MgPdO3 [P6322] was studied in DFT (r2SCAN), where its lowest optical phonon at the zone centre (negative if imaginary) equals 170.9 cm⁻¹, its mean electronic relative permittivity equals 5.911 and its long-wavelength refractive index (mean over directions) equals 2.431.
FeNO2F6 [Cmmm] (P = 6 GPa) was studied in rVV10, where its lowest optical phonon at the zone centre (negative if imaginary) equals -38.45 cm⁻¹.